Computed values

## the gas-phase reaction Ta(NtBu)H(NEtMe)2 → Ta(NtBu)(NEtMe) + HNEtMe
ωB97M(2)//PBE0-D3(BJ) results
remark: not checked against measurements
298 K reaction enthalpy: 339.0 kJ mol⁻¹

## OH- and H-passivated Si(100)-2×1 with one of each per dimer, lined up on opposite sides of the dimer row, reaction O-H* + AlMe3 → O-AlMe2* + CH4 (first ligand exchange), 1.18 nm² supercell
HSE06-D3(BJ)//r2SCAN+rVV10 with a ωB97M-V cluster correction results
remark: r2SCAN+rVV10 missed its lab check on barriers
barrier height ΔE‡ referenced to the adsorbed reactant state: 0.82 eV
transition-state energy relative to the separated reactants: -0.51 eV
activation barrier for the reverse reaction, starting from the adsorbed products: 2.10 eV

## SiH₂Br* → SiHBr* + H* on the Si-terminated tetragonal WSi₂(112) surface
rev-vdW-DF2 results
remark: not checked against measurements; the surface itself rearranges
ΔrE for separately adsorbed species: -0.42 eV

## organosilicate glass (SiCOH) with CH3/Si = 1 (Si₂₂C₂₂O₃₃H₆₆ model), reaction Si-CH3 + HF → Si-F + CH4 of one molecule with one Si-CH3 bond, one site picked for a low-lying TS, d(Si–C) = 1.86 Å, attacked Si bound to 2 O + 2 C, leaving C to 3 H + 1 Si, ∠Si–C–X = 110°, 111°, 112°
transition-state theory on r2SCAN+rVV10 results
remark: not checked against measurements; the glass is a bond-switching model; no tunnelling or back reaction
decadic logarithm of the kinetic prefactor in s⁻¹ with the zero-point vibrational term at 900 °C: 12.6